Calculated properties

m-HfO₂, Hf-site Ag, charge -2, spin 1/2, about C1 symmetry, nucleus: Hf with 7 O at 1.99 to 2.27 Å, 3.7 Å from the atom with the most spin by DD-PBE0 on HSE06 geometries (remark: hardly checked against measurements for such a metal; the isotropic part lacks core polarization) -> isotropic ¹⁷⁷Hf hyperfine coupling a 12.8 MHz, axial ¹⁷⁷Hf hyperfine coupling b (A∥ = a + 2b) 1.19 MHz
ordered Hf₀.₅Zr₀.₅O₂ in No. 7, Ti–La complex (Ti_{Hf}–La_{Zr}), polar orthorhombic phase, Hf and Zr in alternate (001) planes, charge 0, spin 1/2, about C1 symmetry, nucleus: Hf with 7 O at 2.01 to 2.32 Å, 2.14 Å from the atom with the most spin by HSE (remark: a lower, rearranged state exists; the isotropic part lacks core polarization) -> isotropic ¹⁷⁷Hf hyperfine coupling a -3.42 MHz, axial ¹⁷⁷Hf hyperfine coupling b (A∥ = a + 2b) 2.31 MHz